Simulation summary

According to r²SCAN, NbRhGe (Pnma) has an ε2^inter(3 eV) of 19 and an ε2^inter(5 eV) of 11.
According to r²SCAN+rVV10, NbNi₂TeSe (Pnma) has a mean ε2 over 800–2500 nm (interband only, no Drude term) of 19.